Calculated properties

amorphous SiO2 with 4.1 OH per nm², O atom (in a molecule with no bond to the surface; bonded to C and Si; one of 4 alike) of intact adsorbed Si(OEt)4, coverage 0.69 per nm² | r2SCAN+rVV10 (remark: one small patch, and a learned potential made the glass; the surface is metastable, as it has a lower form) | bond length d(O-C): 1.44 angstrom | bond length d(O-Si): 1.62 angstrom | height along the surface normal, measured from the adsorbate-free slab's topmost heavy atom: 1.8 angstrom
Mo(110), with half a layer of O in threefold hollows (2×1), O atom (bonded to C) of intact adsorbed tricarbonyl(1,3-cyclohexadiene)ruthenium, coverage 0.89 per nm² | r2SCAN+rVV10 (remark: at best metastable, as a reacted form is lower) | bond length d(O-C): 1.14 angstrom | height along the surface normal, measured from the adsorbate-free slab's topmost heavy atom: 3.1 angstrom
Ru(0001), with a quarter layer of O in hcp hollows (2×2), O atom (bonded to C, and to Ru of the surface) of intact adsorbed MeCHO, coverage 0.99 per nm² | r2SCAN+rVV10 | bond length d(O-C): 1.23 angstrom | O–Ru bond length to the surface: 2.13 angstrom | height along the surface normal, measured from the adsorbate-free slab's topmost heavy atom: 0.9 angstrom